First-principles data

amorphous InGaZnO_x (In/Ga/Zn molar ratio 1/1/4), O atom (bonded to 2 In and 1 Zn at 1.89 to 2.05 Å), pristine structure from quench run 1
functional: LAK on r2SCAN geometries
remark: such values missed their lab check; a learned potential made the glass
¹⁷O NMR quadrupolar coupling parameter C_Q: 4.25 MHz

InGaZnO$_{4}$ (amorphous, quench rate = 3 K/ps), O atom (bonded to 2 In and 1 Ga; 2.64 Å from the defect) at interstitial H (charge +1; as a hydroxyl; nearest metals Ga at 2.3 Å, Ga at 2.6 Å, In at 2.8 Å, In at 3.1 Å and In at 3.1 Å)
functional: LAK on r2SCAN geometries
remark: such values missed their lab check; a learned potential made the glass
¹⁷O NMR quadrupolar coupling parameter C_Q: 5.29 MHz